DFT results

* SrAuSi3 (space group I4mm): PET-MAD-S 1.6 (machine-learned potential) enthalpy of formation -0.36 eV per atom